Computed values

1. Ga$_2$N$_4$ZnZr (R3m, no. 160): GGA-PBEsol maximum longitudinal piezoelectric stress coefficient e 1.07 C/m2, maximum d$_{33}$ over all orientations 4.3 pC/N, maximum longitudinal piezoelectric voltage coefficient 18.3 mV m/N, largest shear piezoelectric strain coefficient in any orientation 8.5 pC/N, hydrostatic piezoelectric charge coefficient 0.6 pC/N, max. k_t² 1.3 %
2. CH$_2$N$_2$ (Fdd2, no. 43): GGA-PBEsol maximum longitudinal piezoelectric stress coefficient e 2.02 C/m2, maximum d$_{33}$ over all orientations 5.5 pC/N, maximum longitudinal piezoelectric voltage coefficient 62.9 mV m/N, largest shear piezoelectric strain coefficient in any orientation 11.0 pC/N, hydrostatic piezoelectric charge coefficient 4.3 pC/N, max. k_t² 12.7 %